Task: estimate the r²SCAN result for the Be-Mn-Au-Hg compound Be3MnAu3Hg [#146].
Answer: magnetic moment per atom 0.00 μ_B/atom

Task: estimate the GGA-PBE result for the Ti-Nb-Mo-Co compound TiNb2MoCo8 [#115] (+2% biaxial strain in the (100) plane, other dimensions held).
Answer: magnetic moment per atom 0.45 μ_B/atom